DFT results

a-InZnO (In:Zn = 1:3), O atom (neighbours Zn at 1.95 Å (which has 4 O), Zn at 1.98 Å (4 O), Zn at 2.02 Å (4 O), In at 2.27 Å (4 O); 2.96 Å from the defect) at an O vacancy (charge +1; the missing O was bonded to 2 In and 1 Zn; nearest metals Zn at 1.8 Å, In at 2.2 Å, In at 2.3 Å, Zn at 3.2 Å and Zn at 3.3 Å)
functional: r2SCAN
remark: not checked against measurements; a learned potential made the glass; it may ionize in a larger cell; this form is never the stable one in HSE06
one-third of the trace of the ¹⁷O hyperfine tensor: -62.0 MHz
¹⁷O hyperfine tensor eigenvalue closest to zero: -50.6 MHz
principal ¹⁷O hyperfine coupling constant of intermediate magnitude: -51.0 MHz
¹⁷O hyperfine coupling Azz (largest-magnitude principal value): -84.4 MHz

Ti(CH3NCH2) on Si-terminated TiSi(210) (b < c < a setting)
functional: rev-vdW-DF2
maximum C-N bond length within the adsorbate: 1.46 angstrom

RuSb (Pnma)
functional: TASK
remark: not checked against measurements
areal ballistic conductance for transport normal to the (111) plane: 0.667 ×10¹⁵ S/m²
ballistic conductance per area, mean over all planes: 0.611 ×10¹⁵ S/m²

a-TiO2 with an OH site density of 4.1 sites/nm², reaction O-H* + Ru(dmbd)(CO)3 → O-Ru(CO)3(dmbd·H)* (Ru(dmbd)(CO)3 = tricarbonyl(2,3-dimethylbutadiene)ruthenium), 1.46 nm² cell, gas at 10 Pa
functional: transition-state theory on ωB97M-V//r2SCAN+rVV10
remark: r2SCAN+rVV10 missed its lab check on sticking probabilities; a lower path may exist; its electronic state is in doubt; one patch of a glass that a learned potential made; the product can fall back, so it assumes a further step that takes 1 s
log10(r_net / s⁻¹) per site at 150 °C, competing reactions neglected: -7.1
log10(r_net / s⁻¹) per site at 250 °C, competing reactions neglected: -8.6
log10(r_net / s⁻¹) per site at 350 °C, competing reactions neglected: -9.7
log10(r_net / s⁻¹) per site at 450 °C, competing reactions neglected: -10.4

amorphous HfO2 with 6.7 F per nm², inhibitor layer of (dimethylamino)trimethylsilane (bound by SiMe3(NMe2) + F* → C2H6N* + SiC3H9F), 1.19 nm² cell
functional: HSE06-D3(BJ)//r2SCAN+rVV10
remark: r2SCAN+rVV10 missed its lab check on layers' densities and losses; another form might fill its gaps; one patch of a glass that a learned potential made; the slab has a lower form; this layer may not form
saturation coverage θ_sat (filled until no sites remain or further molecules gain over 0.8 eV less than the first): 2.5 molecules per nm²

AlCo (Pm-3m), free-standing 1.2 nm thick (110) film, 6 atomic layers
functional: r2SCAN on rescaled PBEsol geometries
DOS at EF: 0.518 states/(eV atom)

gaseous Fe(PF3)3⁺, quartet, cation of: tris(trifluorophosphine)iron
functional: ωB97X-D3(BJ)
zero-point energy: 0.869 eV

sapphire (Al2O3), copper hopping between interstitial positions, path: the lowest for long-range travel, charge +2
functional: r2SCAN
remark: the supercell may bias an open shell's anisotropy; not checked against measurements
energy barrier to migration with the cell volume changed hydrostatically by -1.5%: 2.222 eV
energy barrier to migration with the cell volume changed hydrostatically by +1.5%: 1.998 eV
migration barrier Em (ε_biaxial = -2%, (001) plane): 2.170 eV
migration barrier Em (ε_biaxial = +2%, (001) plane): 2.013 eV
migration energy at -1% strain under uniaxial stress along [100], most favorable orientation: 2.128 eV
migration energy at +1% strain under uniaxial stress along [100], most favorable orientation: 2.092 eV

cubic BN, aluminum substituting for boron
functional: r2SCAN with HSE06 band edges
only thermodynamically stable charge state: 0.00 e

gas-phase dissociation SnHEt3⁻ → SnHEt2 + C2H5⁻
functional: ωB97M-V//ωB97X-D3(BJ)
remark: not checked against measurements; the ion is at best metastable
energy of dissociation at 0 K: 2.30 eV

ZnInGaO4 (R3m), ordered model
functional: PBEsol (partly with r2SCAN force constants) + 3- and 4-phonon and isotope scattering
remark: not checked against measurements; the real, disordered material conducts heat much less well
average scattering rate τ⁻¹ of 0.5 THz phonons at 300 K: 1.8 ns⁻¹
average scattering rate τ⁻¹ of 1 THz phonons at 300 K: 8.1 ns⁻¹
average scattering rate τ⁻¹ of 1.5 THz phonons at 300 K: 21 ns⁻¹
average scattering rate τ⁻¹ of 2 THz phonons at 300 K: 38 ns⁻¹
average scattering rate τ⁻¹ of 3 THz phonons at 300 K: 120 ns⁻¹
average scattering rate τ⁻¹ of 4 THz phonons at 300 K: 180 ns⁻¹

N_O in amorphous In-Ga-Zn-O (In:Ga:Zn = 5:1:3), at an O site originally bonded to Zn at 2.06 Å, In at 2.09 Å, In at 2.12 Å, In at 2.46 Å
functional: HISS
remark: a learned potential made the glass; not checked against measurements, and a related check on crystals missed; one site in one model
(-/+) charge transition level below the CBM: 0.88 eV
(-/+) charge transition level above the VBM: 2.06 eV

thermal ALD, film: Mo3Si, starting surface: Mo3Si(110), Si-terminated, pulse sequence: Mo(PF3)6, SiH2Cl2, doses: 10 Pa for 2 s then 100 Pa for 10 s, with 5 s purges
functional: a mean-field microkinetic model on optB88-vdW//rev-vdW-DF2 (worse than guessing on published processes)
remark: this model missed its lab check; no growth of Mo3Si; that may be false, as this functional puts deposition too far uphill
net growth per cycle of molybdenum at a deposition temperature of 400 °C: 0.00 atoms/nm²
net growth per cycle of silicon at a deposition temperature of 400 °C: 0.00 atoms/nm²

SiO2 on Si3N4, Si atom (bonded to 3 O at 1.61 to 1.63 Å and 1 Si at 2.63 Å; 1.5 Å from the defect's centre; 3.4 Å into the amorphous SiO2 from the interface) at an O vacancy (charge 0; 2.7 Å into the amorphous SiO2 from the interface) in a stack
functional: PBEsol ΔSCF on HSE06 geometries
remark: atoms' shifts narrowly missed their lab check; one small model of the interface; the frozen core made Si's shifts 12% too large in test molecules; includes this model's interface dipole
Si 2p binding energy shift relative to the average inside the defect-free amorphous Si3N4: 0.76 eV
Si 2p initial-state shift with respect to the average binding energy in the interior of the amorphous Si3N4 without the defect: 0.46 eV
final-state shift ΔEFS(Si 2p) vs. the mean line inside a-Si3N4 without the defect: 0.30 eV

Mo(N(CH3)2)4 adsorbed on Mo(110) precovered with 4.6 O per nm², 1.75 nm² cell
functional: rev-vdW-DF2
Bader charge on the adsorbate (net): -0.37 e
ΔΦ (after minus before adsorption): -1.40 eV
upper end of the adsorbate's harmonic vibrational spectrum: 3106 cm^-1

amorphous In-Ga oxide (In:Ga = 1:1), O atom (bonded to 2 In and 1 Ga; 3.08 Å from the defect) at an O vacancy holding one H (charge +1; as H on metal; the missing O was bonded to 1 In and 3 Ga; nearest metals Ga at 1.8 Å, In at 2.0 Å, Ga at 2.5 Å, Ga at 2.7 Å and Ga at 3.0 Å)
functional: r2SCAN
remark: such values missed their lab check; a learned potential made the glass
¹⁷O QCC (C_Q): 6.14 MHz
quadrupolar asymmetry: 0.44

scission of surface-bound CH2OH into surface-bound CH2 and OH on W(110)
functional: rev-vdW-DF2
d(C–O) at the transition state for the bond being cleaved: 1.86 angstrom
absolute value of the transition-state imaginary frequency, frozen slab: 407 cm^-1
net Bader charge of the adsorbate at the transition state: -0.77 e
ΔZPE‡ (forward): -0.08 eV

scission of surface-bound CNC(CH2)NC into surface-bound CH2CNC and CN on Ru(0001)
functional: r2SCAN+rVV10//rev-vdW-DF2
remark: not checked against measurements
energy of reaction with all species adsorbed separately: 0.11 eV

amorphous Ga2O3 (a-Ga2O3), O atom (bonded to 4 Ga; to 3 Ga without the defect; 3.51 Å from the defect) at interstitial H (charge -1; as H on metal; nearest metals Ga at 1.6 Å, Ga at 2.3 Å, Ga at 2.6 Å, Ga at 2.7 Å and Ga at 3.1 Å)
functional: r2SCAN
remark: such values missed their lab check; a learned potential made the glass; usually not the lowest form at this charge; includes a lasting rearrangement of the glass; the sign means little, as η is near 1
¹⁷O QCC (C_Q): -3.19 MHz
quadrupolar asymmetry: 0.95

elementary step Al(N(CH3)2)3* + RuCl2(CO)3* → Al(N(CH3)2)3Cl* + RuCl(CO)3* over RuAl(100) with Al termination
functional: optB88-vdW//rev-vdW-DF2
remark: this method puts whole depositions too far uphill
energy of reaction with all species adsorbed separately: -0.79 eV

HfPRu (P-62m)
functional: HSE06
remark: not checked against measurements; the lattice has imaginary phonons at 295 K in one or more functionals
ρ₀λ product along a (constant mean free path approximation): 29.2 ×10⁻¹⁶ Ω m²
ρ₀λ product along c (constant mean free path approximation): 11.5 ×10⁻¹⁶ Ω m²
directionally averaged resistivity–mean free path product, constant-λ approximation: 19.3 ×10⁻¹⁶ Ω m²

perovskite SrTiO3 with 1 Ti for Sr and 1 Sr vacancy in 4 formula units, lowest arrangement found, stress-free, space group P1, pseudocubic axes a ≤ b ≤ c
functional: r2SCAN+rVV10
remark: not checked against measurements
unit-cell edge length a: 3.732 angstrom
b-axis length: 3.960 angstrom
lattice constant c: 4.047 angstrom
V/f.u.: 59.57 Å^3
mean interoctahedral B–X–B bond angle: 157.1 deg
maximum lattice angle deviation from 90°: 3.7 deg

IrAl (Pm-3m), free-standing 0.42 nm thick (110) film, 2 atomic layers, 300 K, current along [1-10]
functional: r2SCAN
remark: not checked against measurements
ballistic conductance per unit width at E − EF = -0.2 eV: 7.14 G₀/nm
ballistic conductance per unit width at E − EF = -0.1 eV: 7.46 G₀/nm
ballistic conductance per unit width at E − EF = +0.1 eV: 7.66 G₀/nm
ballistic conductance per unit width at E − EF = +0.2 eV: 7.21 G₀/nm

B2C2Y (P4/mbm), r2SCAN structure
functional: r2SCAN with spin–orbit coupling + Boltzmann transport with a constant mean free path
remark: the same calculation in r2SCAN missed its lab check
weak-field ordinary Hall coefficient at 295 K with the magnetic field along the a axis: -3.23 ×10⁻¹⁰ m³/C
ordinary Hall resistivity per unit field ρH/B at 295 K for weak B along c (negative for electron-like conduction): -1.81 ×10⁻¹⁰ m³/C
orientationally averaged weak-field ordinary Hall coefficient at 295 K: -2.76 ×10⁻¹⁰ m³/C